Task: estimate the r²SCAN+U result for a (011)-oriented surface of CoSO4 (cobalt sulphate) (Pnma, #62) (O termination above half a plane of Co and O).
Answer: surface energy per unit area 0.56 J/m2

Q: What does r2SCAN give for a (100)-oriented surface of MgMo2O7 (magnesium dimolybdate) (P2_1/c, #14) (O termination above O and Mo)?
A: The surface energy per unit area is 0.49 J/m2.

Q: What does r2SCAN give for a (010)-oriented surface of Ta3W (Cmcm, #63) (Ta3W termination above Ta3W)?
A: The surface energy per unit area is 2.80 J/m2.

Task: estimate the r2SCAN result for a (210)-oriented surface of CsBC3BrF9 (P2_13, #198) (F (out of CsBF2) termination above F (out of CF4), CF (out of C2F), F (out of 4 F), F, C, F (out of BF), B (out of BF), CsBr2F2, F, CF, 3 F (out of 4 F), C (out of C2F), CF3 (out of CF4), CsBF2, C2F2, CsBF (out of CsBF2) and CF4).
Answer: surface energy per unit area 0.07 J/m2

Q: What does r2SCAN give for a (10-10)-oriented surface of Rb3Er(PO4)2 (P-3m1, #164) (Rb (out of RbPO) termination above O, PO (out of RbPO) and 2 O)?
A: The surface energy per unit area is 0.77 J/m2.

Q: What does r2SCAN give for a (100)-oriented surface of FePt2Zn (P4/mmm, #123) (half a plane of Pt termination above FeZn)?
A: The surface energy per unit area is 1.99 J/m2.

Q: What does r2SCAN give for the (110) surface of MnCoAl2 (P4/mmm) (ending in half a plane of Al over MnCo)?
A: The surface energy per unit area is 2.22 J/m2.

Task: estimate the r2SCAN result for the (112) surface of Mn2RuSn (I-4m2) (ending in Mn2RuSn over Mn2RuSn).
Answer: surface energy per unit area 1.29 J/m2